Calculated properties

[GGA-PBEsol] KInF2Cl2 (P4/mmm): hole effective mass (harmonic mean over directions) = 0.801 m_e, Voigt–Reuss–Hill shear modulus = 13.42 GPa, E_Hill = 36.42 GPa, C11 = 117.1 GPa, C12 = 7.29 GPa